{"formula": "InGaZnO4 (amorphous, low density, 5.53 g/cm³)", "case": "O atom (neighbours Ga at 1.85 Å (which has 4 O), Ga at 1.87 Å (4 O), Zn at 1.96 Å (4 O)), quenched structure 4, no defects, broadening of 1 eV, energy axis shifted so the ZnO peak matches experiment", "xc": "r2SCAN with a full core hole", "remark": "not checked against measurements; a learned potential made the glass", "peak cross-section of the O K-edge absorption (1st of 2 peaks) [Mb]": 1.09, "peak cross-section of the O K-edge absorption (2nd of 2 peaks) [Mb]": 0.58}
{"formula": "α-quartz silica", "case": "C replacing O neighboring Mg replacing Si, charge -1, spin 1/2, about C1 symmetry, nucleus: Mg with 3 O at 1.85 to 2.41 Å and 1 C at 2.06 Å, part of the defect, 2.06 Å from the atom with the most spin", "xc": "PBEsol on HSE06 geometries", "remark": "the isotropic part lacks core polarization", "isotropic ²⁵Mg hyperfine coupling a [MHz]": 7.71, "axial ²⁵Mg hyperfine coupling b (A∥ = a + 2b) [MHz]": -0.31}